| crystal | symmetry | system | theory | remark | mean radial shift ⟨Δr⟩ of the defect's first neighbours (negative if inward) [Å] | largest displacement magnitude among host-lattice atoms [Å] |
|---|---|---|---|---|---|---|
| zirconium titanium nitride Zr$_3$TiN$_4$ | Cmmm | neutral Ti vacancy, 32-atom cell | r²SCAN | - | 0.147 | 0.148 |
| NbW$_3$S$_6$Se$_2$ | Imm2 | neutral W vacancy (next to 3 S and 3 Se), 24-atom cell | r²SCAN+D3(BJ) | - | 0.042 | 0.418 |
| BaSrGa4O8 | P-31m | neutral Ga vacancy, 42-atom cell | r²SCAN | - | 0.242 | 0.292 |
| Ir-Pt-Pd compound IrPt$_6$Pd | P4/mmm | neutral Pd vacancy, 32-atom cell | r²SCAN | - | -0.059 | 0.078 |
| europium magnesium antimonide EuMg$_2$Sb$_2$ | P$\bar{3}$m1 | neutral Mg-on-Eu antisite defect, 30-atom cell | PBEsol | - | -0.094 | 0.095 |
| Nb2WSi6 | C222 | neutral Nb-on-W antisite, 36-atom cell | r²SCAN | - | 0.013 | 0.015 |
| copper manganese gallium selenide Cu$_2$MnGaSe$_4$ | I$\bar{4}$2m | neutral Mn vacancy, 32-atom cell | PBEsol | - | -0.162 | 0.163 |
| MnGaAlO4 | Cmcm | neutral Al-on-Ga antisite, 28-atom cell | r²SCAN | not the ground state | -0.072 | 0.092 |
| potassium sodium gallium iodide K$_2$NaGaI$_4$ | P2/m | neutral I vacancy (next to 2 Ga, 3 K and 1 Na), 32-atom cell | HSE06 | - | -0.102 | 0.762 |
| lanthanum rhodium gallium germanide LaRh$_2$GaGe | I4mm | neutral Ge-on-Rh antisite defect, 25-atom cell | r²SCAN | - | 0.071 | 0.090 |
| magnesium cadmium zinc oxide MgCdZnO$_3$ | C2/m | neutral Cd-on-Mg antisite defect, 36-atom cell | HSE06 | - | 0.127 | 0.198 |
| zirconium titanium silicide ZrTiSi | P31m | neutral Si-on-Ti antisite defect, 27-atom cell | r²SCAN | - | 0.000 | 0.093 |
| zirconium titanium tin selenide ZrTi$_2$Sn$_2$Se$_{10}$ | - | neutral Ti vacancy in a sheet, 30-atom cell | r²SCAN | doubtful: the cell, or its vacuum, may be too small for this result | 0.169 | 0.816 |
| yttrium scandium indium nitride Y$_3$Sc$_2$In$_2$N$_7$ | R3m | neutral In-on-Sc antisite defect (site 1 of 2), 42-atom cell | r²SCAN | - | 0.070 | 0.072 |
| silver bismuth selenide Ag$_3$BiSe$_4$ | Pmn2$_1$ | neutral Se vacancy (site 1 of 3), 32-atom cell | r²SCAN | - | 0.216 | 1.211 |
| barium silver telluride BaAg$_8$Te$_6$ | R$\bar{3}$ | neutral Ag vacancy (11-fold site), 30-atom cell | PBEsol | - | 0.011 | 0.513 |
| lithium tantalum oxide Li$_2$TaO$_3$ | C2/m | neutral O vacancy (site 1 of 2), 36-atom cell | r²SCAN | - | 0.040 | 0.107 |
| Sn$_2$Si$_9$C | P3m1 | neutral Si vacancy (site 1 of 9), 36-atom cell | r²SCAN | doubtful: a label or description may not fit the structure that was computed | -0.589 | 2.254 |
| Y$_3$RhPd$_2$In$_2$Sn | Cm | neutral Sn-on-In antisite defect, 27-atom cell | r²SCAN | - | -0.063 | 0.164 |
| Sc$_8$Bi$_3$AsTe$_4$ | R$\bar{3}$m | neutral Bi-on-Te antisite defect (site 1 of 2), 32-atom cell | r²SCAN | - | -0.060 | 0.060 |
| cadmium zinc tin oxide Cd$_3$ZnSn$_2$O$_8$ | Imm2 | neutral Zn-on-Cd antisite defect (4-fold site), 28-atom cell | r²SCAN | - | -0.126 | 0.135 |
| InGa3AlN5 | R3m | neutral In-on-Ga antisite (site 3 of 3), 40-atom cell | r²SCAN | - | 0.141 | 0.172 |
| RhPO$_5$ | C2/c | neutral O vacancy (site 1 of 3), 28-atom cell | r²SCAN | - | 0.177 | 0.183 |
| La$_6$SiGe$_2$Se$_3$ | C2/m | neutral Ge vacancy, 36-atom cell | r²SCAN | - | 0.065 | 0.069 |
| indium gallium aluminum nitride InGa$_2$Al$_4$N$_7$ | R3m | neutral N vacancy (site 2 of 7), 42-atom cell | r²SCAN | - | 0.026 | 0.057 |
| TaNbW2C3 | R3m | neutral Ta vacancy, 28-atom cell | r²SCAN | - | 0.021 | 0.082 |
| Ca-Ga-Al compound CaGa$_2$Al | Pnma | neutral Ca-on-Ga antisite defect (4-fold site), 32-atom cell | r²SCAN | - | 0.024 | 0.600 |
| Sc-Ni-In compound Sc$_3$Ni$_8$In | P3m1 | neutral Ni vacancy (site 1 of 4), 36-atom cell | r²SCAN | - | -0.019 | 0.041 |
| cesium lanthanum indium bromide CsLaIn$_2$Br$_6$ | R3 | neutral Cs vacancy, 40-atom cell | PBEsol | - | 0.084 | 0.461 |
| Nb-Pt-Sn compound Nb$_{12}$PtSn$_3$ | Pmmm | neutral Sn vacancy (site 1 of 2), 32-atom cell | r²SCAN | - | -0.044 | 0.079 |
| Fe-Co-Ni compound Fe$_4$Co$_5$Ni$_7$ | P2/m | neutral Fe vacancy (site 3 of 4), 32-atom cell | r²SCAN | - | -0.039 | 0.078 |
| Ti$_2$CN | P$\bar{1}$ | neutral N-on-C antisite defect (site 1 of 2), 24-atom cell | r²SCAN | - | 0.009 | 0.022 |